Computed values

## CsBiCdBr6 (P312)
r²SCAN+rVV10 shifted to the HSE06 gap results
absorption threshold for vertical transitions at α = 1 μm⁻¹: 4.42 eV
calculated offset of the absorption onset above the band gap: 0.02 eV
absorption threshold for vertical transitions at α = 10 μm⁻¹: 4.52 eV
α at 589 nm (direct transitions only): 0.00 per μm
maximum theoretical PV efficiency for a 0.5-micrometer-thick absorber (direct absorption only): 0.0 %

## Cs3KMg2F9 (P-3m1)
r2SCAN meta-GGA results
net magnetic moment μ: 0.07 μB per atom

## Sc6MgNi2 (Immm)
r2SCAN meta-GGA results
CIE 1976 lightness: 77
a*: 1
CIELAB yellow-blue coordinate b*: 1
C* value in CIELAB color space: 2

## ScNi4Ir (F-43m)
r2SCAN meta-GGA results
formation energy: -0.31 eV/atom

## K2NaCaCl5 (Cmc21)
r²SCAN+rVV10 shifted to the HSE06 gap results
absorption threshold for vertical transitions at α = 1 μm⁻¹: 6.49 eV
calculated offset of the absorption onset above the band gap: 0.08 eV
absorption threshold for vertical transitions at α = 10 μm⁻¹: 7.29 eV
α at 589 nm (direct transitions only): 0.00 per μm
maximum theoretical PV efficiency for a 0.5-micrometer-thick absorber (direct absorption only): 0.0 %

## ZrCu4 (I4/m)
r2SCAN meta-GGA results
absorption cross section per particle volume (C_abs/V) for a small sphere immersed in water, 400 to 700 nm: 16 μm²/μm³
absorption cross section per particle volume (C_abs/V) for a small sphere immersed in water, 700 to 1350 nm: 4.9 μm²/μm³

## CrNiRuAl (F-43m)
r2SCAN meta-GGA results
magnetic moment at the Cr site: 2.38 Bohr magnetons
magnetic moment at the Ni site: 0.70 Bohr magnetons
magnetic moment at the Ru site: -0.06 Bohr magnetons
magnetic moment at the Al site: -0.04 Bohr magnetons

## La2ThPN5 (I4/mcm)
r²SCAN shifted to the HSE06 gap results
RI at 589 nm (polarization ⊥ c): 2.87
refractive index at 589 nm for light polarized along c: 2.86